Calculated properties

Crystal; Space group; Theory; Remark; Mixing energy relative to LaN and YN in the Fm-3m structure [meV per atom]
YLa3N4; #221; PET-OMat-S (machine-learned potential); doubtful: the cell and its end members may not have kept one structure; 56.23
Y3LaN4; #221; PBEsol; -; 71.24